Calculated properties

| Crystal | Space group | Case | Method | Result |
|---|---|---|---|---|
| MoRu4Al3 | P4/mmm | - | HSE06 hybrid DFT | density of states within about 0.2 eV of the Fermi energy 0.230 states/eV per atom; Voigt–Reuss–Hill shear modulus 135.2 GPa; Young's modulus (Voigt–Reuss–Hill average) 344.5 GPa; elastic tensor component C11 441.3 GPa; elastic tensor component C12 167.0 GPa; elastic tensor component C13 154.9 GPa |
| InGaSSe | R3m | +1.6% equibiaxial strain in (0001) | evGW@r2SCAN | calculated minimum direct band gap 1.552 eV |
| ordered Ta0.25Nb0.75P2 | P1 | +1.2% equibiaxial strain in (001) | r2SCAN meta-GGA | lattice parameter a 4.783 Å; b lattice parameter 6.664 Å; c-axis lattice parameter 6.787 Å; mass per unit volume 6.015 g/cm3; average distance from each atom to its closest neighbor 2.467 Å; shortest Nb–neighbor distance in the first coordination shell 2.580 Å |
| C6H4ClNO | P21 | - | DFT-LDA | calculated minimum direct band gap 0.579 eV |